crystal; system; theory; remark; result
amorphous ternary oxide containing indium and gallium in a mole ratio of 1 to 1; "In atom (neighbours O at 2.01, 2.06, 2.09, 2.27 and 2.54 Å; nearest metal Ga at 3.30 Å; 3.92 Å from the defect) at an O vacancy holding one H (charge 0; as H on metal; the missing O was bonded to 1 In and 2 Ga; nearest metals In at 1.6 Å, Ga at 2.0 Å, Ga at 2.7 Å, Ga at 3.5 Å and In at 3.7 Å)"; LAK on r²SCAN geometries; "a learned potential made the glass; this form is never the stable one in HSE06"; "net s spin on the atom (in its PAW sphere) 0.002 electrons; net p spin on the atom (in its PAW sphere) 0.001 electrons; net d spin on the atom (in its PAW sphere) 0.001 electrons"
am-InGaZnO4; "O atom (neighbours Ga at 1.87 Å (which has 4 O), In at 2.12 Å (4 O), In at 2.13 Å (5 O); 2.5 Å from the defect) at an O vacancy (charge +1; the missing O was bonded to 3 In and 1 Zn; nearest metals In at 1.8 Å, Zn at 1.9 Å, In at 2.5 Å, In at 2.6 Å and Ga at 3.5 Å)"; LAK on r²SCAN geometries; "a learned potential made the glass; this form is never the stable one in HSE06"; "net s spin on the atom (in its PAW sphere) 0.006 electrons; net p spin on the atom (in its PAW sphere) 0.068 electrons"
In-Ga-Zn oxide (amorphous, 1:3:2 metal atomic ratio); "Ga atom (neighbours O at 1.82, 1.84 and 1.88 Å; nearest metal Ga at 2.85 Å; 1.9 Å from the defect) with the most spin in its sphere at an O vacancy (charge +1; the missing O was bonded to 3 Ga; nearest metals Ga at 1.7 Å, Ga at 1.9 Å, Ga at 2.2 Å, Ga at 3.4 Å and Ga at 3.5 Å)"; HSE06 on r²SCAN geometries; "a learned potential made the glass; this form is never the stable one in HSE06"; "net s spin on the atom (in its PAW sphere) 0.078 electrons; net p spin on the atom (in its PAW sphere) 0.102 electrons; net d spin on the atom (in its PAW sphere) 0.010 electrons"
amorphous ternary oxide containing gallium and zinc in a mole ratio of 2 to 1; "O atom (neighbours Ga at 1.87 Å (which has 3 O), Ga at 1.87 Å (4 O), Ga at 1.93 Å (4 O); 3.18 Å from the defect) at an O vacancy (charge +1; the missing O was bonded to 2 Ga and 1 Zn; nearest metals Zn at 1.9 Å, Ga at 1.9 Å, Ga at 2.5 Å, Ga at 3.1 Å and Ga at 3.2 Å)"; r2SCAN; "a learned potential made the glass; this form is never the stable one in HSE06"; "net s spin on the atom (in its PAW sphere) 0.008 electrons; net p spin on the atom (in its PAW sphere) 0.048 electrons"
am-Ga2O3; "Ga atom (neighbours O at 1.88, 1.89, 1.95, 1.98 and 2.04 Å; nearest metal Ga at 2.84 Å; 3.56 Å from the defect) at an O vacancy (charge +1; the missing O was bonded to 3 Ga; nearest metals Ga at 1.8 Å, Ga at 1.8 Å, Ga at 1.9 Å, Ga at 3.4 Å and Ga at 3.5 Å)"; HSE06 on r²SCAN geometries; "a learned potential made the glass; this form is never the stable one in HSE06"; "net s spin on the atom (in its PAW sphere) 0.002 electrons; net p spin on the atom (in its PAW sphere) 0.002 electrons; net d spin on the atom (in its PAW sphere) 0.001 electrons"
amorphous ternary oxide containing indium and gallium in a mole ratio of 1 to 2; "Ga atom (neighbours O at 1.81, 1.85 and 1.89 Å; nearest metal Ga at 2.86 Å; 1.91 Å from the defect) with the most spin in its sphere at an O vacancy (charge +1; the missing O was bonded to 2 In and 1 Ga; nearest metals Ga at 1.9 Å, In at 2.1 Å, In at 2.7 Å, Ga at 3.5 Å and Ga at 3.5 Å)"; LAK on r²SCAN geometries; "a learned potential made the glass; this form is never the stable one in HSE06"; "net s spin on the atom (in its PAW sphere) 0.066 electrons; net p spin on the atom (in its PAW sphere) 0.088 electrons; net d spin on the atom (in its PAW sphere) 0.004 electrons"
In-Ga-Zn oxide (amorphous, 1:3:6 metal atomic ratio); "In atom (neighbours O at 2.08, 2.14, 2.16, 2.18 and 2.19 Å; nearest metal Zn at 2.93 Å; 3.89 Å from the defect) at an O vacancy holding one H (charge 0; as H on metal; the missing O was bonded to 1 In and 2 Zn; nearest metals Zn at 1.8 Å, In at 2.2 Å, Zn at 2.5 Å, Zn at 2.8 Å and Zn at 3.0 Å)"; r2SCAN; "a learned potential made the glass; it may ionize in a larger cell; this form is never the stable one in HSE06"; "net s spin on the atom (in its PAW sphere) 0.004 electrons; net p spin on the atom (in its PAW sphere) 0.002 electrons; net d spin on the atom (in its PAW sphere) 0.003 electrons"
amorphous ternary oxide containing gallium and zinc in a mole ratio of 1 to 1; "H atom (neighbours Zn at 1.78 Å (which has 3 O), Zn at 1.80 Å (3 O); nearest O at 2.45 and 2.48 Å; H at 1.52 Å) at an O vacancy holding two H (charge +1; as two H on metals; the missing O was bonded to 2 Ga and 1 Zn; nearest metals Ga at 2.0 Å, Zn at 2.0 Å, Ga at 2.4 Å, Zn at 3.1 Å and Ga at 3.2 Å)"; LAK on r²SCAN geometries; "a learned potential made the glass; the structure isn't a minimum in HSE06; this form is never the stable one in HSE06"; net s spin on the atom (in its PAW sphere) 0.121 electrons
amorphous ternary oxide containing gallium and zinc in a mole ratio of 1 to 5; "O atom (neighbours Ga at 1.84 Å (which has 3 O), Zn at 1.89 Å (4 O), Zn at 2.01 Å (4 O), Zn at 2.41 Å (4 O); 2.44 Å from the defect) at an O vacancy (charge +1; the missing O was bonded to 1 Ga and 3 Zn; nearest metals Ga at 1.7 Å, Zn at 1.9 Å, Zn at 2.2 Å, Zn at 2.7 Å and Zn at 3.3 Å)"; LAK on r²SCAN geometries; "a learned potential made the glass; the structure isn't a minimum in HSE06; this form is never the stable one in HSE06"; "net s spin on the atom (in its PAW sphere) 0.003 electrons; net p spin on the atom (in its PAW sphere) 0.064 electrons"
amorphous ternary oxide containing indium and gallium in a mole ratio of 1 to 5; "In atom (neighbours O at 2.10, 2.10, 2.15, 2.24, 2.25 and 2.32 Å; nearest metal Ga at 2.92 Å; 4.6 Å from the defect) at interstitial H (charge 0; as H on metal; nearest metals Ga at 2.2 Å, In at 2.8 Å, Ga at 2.8 Å, Ga at 3.0 Å and Ga at 3.1 Å)"; LAK on r²SCAN geometries; "a learned potential made the glass; the structure isn't a minimum in HSE06; this form is never the stable one in HSE06"; "net s spin on the atom (in its PAW sphere) 0.001 electrons; net p spin on the atom (in its PAW sphere) 0.002 electrons; net d spin on the atom (in its PAW sphere) 0.001 electrons"
In-Ga-Zn oxide (amorphous, 1:2:1 metal atomic ratio); "In atom (neighbours O at 2.08, 2.12, 2.12, 2.18 and 2.23 Å; nearest metal Ga at 2.92 Å; 4.0 Å from the defect) at an O vacancy (charge +1; the missing O was bonded to 1 In, 1 Ga and 1 Zn; nearest metals In at 1.9 Å, Zn at 2.0 Å, Ga at 2.6 Å, Ga at 3.7 Å and Ga at 3.9 Å)"; r2SCAN; "a learned potential made the glass; this form is never the stable one in HSE06"; "net s spin on the atom (in its PAW sphere) 0.001 electrons; net p spin on the atom (in its PAW sphere) 0.000 electrons; net d spin on the atom (in its PAW sphere) 0.000 electrons"
In-Ga-Zn oxide (amorphous, 2:1:1 metal atomic ratio); "O atom (neighbours Zn at 1.98 Å (which has 5 O), In at 2.07 Å (6 O), In at 2.08 Å (4 O); 2.6 Å from the defect) at an O vacancy holding one H (charge 0; as H on metal; the missing O was bonded to 3 In and 1 Zn; nearest metals Ga at 1.7 Å, In at 1.8 Å, In at 2.3 Å, Zn at 2.9 Å and In at 3.6 Å)"; LAK on r²SCAN geometries; "a learned potential made the glass; this form is never the stable one in HSE06"; "net s spin on the atom (in its PAW sphere) 0.006 electrons; net p spin on the atom (in its PAW sphere) 0.063 electrons"